{"compound": "clean Ru(0001) compared with amorphous HfO2 with an OH density of 6.7 nm⁻²", "system": "initial uptake of (cyclopentadienyl)tris(dimethylamido)hafnium after the inhibitor 1,3-dimethylimidazol-2-ylidene (100 Pa; a layer with a one-molecule gap in each cell wherever it stays), precursor pressure at the surface 10 Pa", "method": "transition-state theory on r²SCAN+rVV10 (no better than guessing on published processes)", "remark": "this method missed its lab check on sticking probabilities; first steps on ideal surfaces, not a film's selectivity; one patch of a glass that a learned potential made; this approach missed its lab check on selectivity; uptake on Ru(0001) is rough", "orders of magnitude by which uptake on Ru(0001) is faster than on HfO2 at 150 °C": -14.2, "orders of magnitude by which uptake on Ru(0001) is faster than on HfO2 at 250 °C": -13.6, "orders of magnitude by which uptake on Ru(0001) is faster than on HfO2 at 350 °C": -13.1}